rev-vdW-DF2 gives the reaction CNH* → CN* + H* on Ru(10-15) (remark: this method missed its lab check) a transition-state energy relative to the adsorbed reactant of 1.12 eV.

rev-vdW-DF2 gives Si$_2$H$_6$* → 2 SiH$_3$* on Cl-precovered Mo(110) (5.3 Cl/nm²) (supercell area of 1.12 nm²) (remark: this method missed its lab check on clean surfaces' barriers; an adsorbate has partly split; it may split as it lands; the layer rearranges into a higher form than its reference, and a lower one may exist) a transition-state energy relative to the adsorbed reactant of 0.46 eV.